First-principles data

1. zinc-blende ZnS [F-43m], -2% uniaxial strain along [001]: r2SCAN D_calc 4.161 g cm⁻³, average nearest-neighbor distance ⟨dNN⟩ 2.329 Å, shortest center-to-vertex distance in the Zn coordination polyhedron 2.329 Å, longest Zn–X distance (X = first-shell neighbor) 2.329 Å, ⟨ε⊥⟩ 0.763 %; vs lab value: unstrained ZnS (β (cubic), F-43m): density = 4.1 g/cm³ (theoretical density)